Compound, Symmetry, Functional, Result
Hg4 Te5 Zn1, "R3m, rhombohedral", r2SCAN+rVV10, ε_2^inter(0.5 eV) 3.3; ε_2^inter(0.75 eV) 3.4; ε_2^inter(1 eV) 3.1; ε_2^inter(1.25 eV) 3.8; ε_2^inter(1.5 eV) 4.6; ε_2^inter(2 eV) 11
Cu1 Ga1 Pt2 Y1, "I-4m2, tetragonal", r2SCAN, ε_2^inter(3 eV) 11; ε_2^inter(5 eV) 6.3
Ba4CuAg3, Pmm2, r2SCAN, ε_2^inter(0.5 eV) 27; ε_2^inter(0.75 eV) 28; ε_2^inter(1 eV) 25; ε_2^inter(1.25 eV) 22; ε_2^inter(1.5 eV) 15; ε_2^inter(2 eV) 8.1
Ba1 Ge2 Ru2 Sr1, "P4mm, tetragonal", r2SCAN, ε_2^inter(3 eV) 9.3; ε_2^inter(5 eV) 8.0